With r²SCANh, we obtain for LiIrTe2 [P-3m1] a volume per atom of 21.9 Å³/atom.